According to rev-vdW-DF2//r2SCAN+rVV10, the etch step (*Si)Ge(OH)3 + HCl(g) → *SiH + GeCl(OH)3(g) (HCl breaking the last Ge-Si back bond) on Si(111), with one H on each top Si atom (1.15 nm² cell) (remark: r2SCAN+rVV10 missed its lab check on barriers) has an energy barrier from the adsorbed reactants to the transition state of 1.61 eV, an E<sub>TS</sub> (relative to separated reactants) of 1.17 eV and a transition-state energy relative to the adsorbed products of 1.47 eV. According to HSE06-D3(BJ)//r2SCAN+rVV10 with a CCSD(T) cluster correction, the etch step (*O)3Si(CH3) + H2O(g) → (*O)3Si(OH) + CH4(g) (H2O replacing CH3) on amorphous SiO<sub>2</sub> with a surface Si-CH<sub>3</sub> density of 4.1 nm⁻² (four-coordinate Si site, Si-O = 1.61/1.64/1.66 Å and Si-C = 1.84 Å in the initial state, 1.84 Å bond dissociates, 1.45 nm² periodic cell) (remark: r2SCAN+rVV10 missed its lab check on barriers; may include the release of crowding strain; one patch of a glass that a learned potential made; one site of one small amorphous model) has an energy barrier from the adsorbed reactants to the transition state of 2.43 eV, an E<sub>TS</sub> (relative to separated reactants) of 2.07 eV and a transition-state energy relative to the adsorbed products of 3.42 eV.